We ran the spin-polarised Bethe-Salpeter equation (on G0W0's levels from HSE06) on rhombohedral VSi(BO<sub>3</sub>)<sub>2</sub> (space group R-3) and found that its lowest d-d exciton energy (BSE) is 0.84 eV.